amorphous HfO2 with 6.7 OH per nm², carrying the product of Mo(CO)6 → Mo(CO)5* + CO, H2 adsorbed, 1.19 nm² cell by transition-state theory on ωB97M-V//r²SCAN+rVV10 (remark: not checked against measurements; one patch of a glass that a learned potential made) => log10(k_des/s⁻¹) for molecular desorption at 150 °C 12.9, log10(k_des/s⁻¹) for molecular desorption at 250 °C 13.0, log10(k_des/s⁻¹) for molecular desorption at 350 °C 13.1, log10(k_des/s⁻¹) for molecular desorption at 450 °C 13.1